Computed values

formula & system & method & remark & thermochemical threshold energy at 0 K [eV] \\
\hline
gas-phase ion-pair formation e⁻ + CrO2(OH)(OiPr) → CrO2(OH)⁻ + OiPr⁺ (rearranged) + e⁻ & - & B2GP-PLYP-D3(BJ)//ωB97X-D3(BJ) & not checked against measurements; the double hybrid and the other functionals disagree & 7.79 \\
gas-phase dissociative ionization e⁻ + Co(acac)(CO) → Co(CO)⁺ + acac + 2 e⁻ & acac: acetylacetonato & B2GP-PLYP-D3(BJ)//ωB97X-D3(BJ) & not checked against measurements & 11.59 \\
the gas-phase dissociative ionization e⁻ + La(SMe)3 → La(SMe)2 + SMe⁺ (rearranged) + 2 e⁻ & - & B2GP-PLYP-D3(BJ)//ωB97X-D3(BJ) & not checked against measurements & 11.80 \\
electron-induced cleavage of a free Cr(CO)$_{5}$(PH$_{3}$) molecule into neutral Cr(CO)$_{4}$(PH$_{3}$), the CO⁺ fragment ion and 2 outgoing electrons & - & r²SCAN-D4//ωB97X-D3(BJ) & not checked against measurements & 15.79 \\
H⁻ production by DEA to gas-phase AlH$_{2}$(NiPr$_{2}$) with AlH(NiPr$_{2}$) as the neutral fragment & - & CCSD(T)//ωB97X-D3(BJ) & not checked against measurements & 2.92 \\
gas-phase ion-pair formation e⁻ + P(NHMe)3 → P(NHMe)2⁺ + NHMe⁻ + e⁻ & - & ωB97M-V//ωB97X-D3(BJ) & not checked against measurements & 8.37 \\
the gas-phase ion-pair formation e⁻ + NEtMe2 → NMe2⁺ (rearranged) + C2H5⁻ + e⁻ & parent molecule: ethyldimethylamine & B2GP-PLYP-D3(BJ)//ωB97X-D3(BJ) & not checked against measurements & 9.25 \\
gas-phase dissociative ionization e⁻ + AlCl2(dmae) → AlCl(dmae) + Cl⁺ + 2 e⁻ & dmae: 2-dimethylaminoethoxo & CCSD(T)//ωB97X-D3(BJ) & not checked against measurements & 18.31 \\
the gas-phase dissociative ionization e⁻ + Nb(SiMe3)F4 → NbF4⁺ + SiMe3 + 2 e⁻ & - & PBE0-D3(BJ)//ωB97X-D3(BJ) & not checked against measurements & 10.14 \\
the gas-phase dissociative electron attachment e⁻ + Ge(iPr)Cl3 → GeCl3 + iPr⁻ & - & CCSD(T)//ωB97X-D3(BJ) & not checked against measurements & 3.52 \\
gas-phase dissociative ionization e⁻ + GeF(hmds) → GeF⁺ + hmds + 2 e⁻ & hmds: bis(trimethylsilyl)amido & r²SCAN-D4//ωB97X-D3(BJ) & not checked against measurements & 11.52 \\
the gas-phase ion-pair formation e⁻ + PdMe2(PMe3) → PdMe(PMe3)⁺ + CH3⁻ + e⁻ & - & B2GP-PLYP-D3(BJ)//ωB97X-D3(BJ) & not checked against measurements & 7.80 \\